Computed values

fcc Al Σ19(331)[11̄0] STGB containing a solute Mg atom, substituting on the most compressed Al site, one solute atom per 0.87 nm² by r2SCAN (remark: this method missed its lab check) -> E_seg relative to a substitutional site in bulk Al (negative if bound) 0.00 eV